Formula & Symmetry & Functional & Shear modulus G [GPa] & Tensile modulus [GPa] \\
\hline
Hf$_3$InB$_4$ & P$\bar{6}$m2 & DFT (r2SCAN) & 142 & 338 \\
LiTa$_6$C$_6$F$_2$ & P$\bar{4}$m2 & DFT-PBEsol & 122 & 308 \\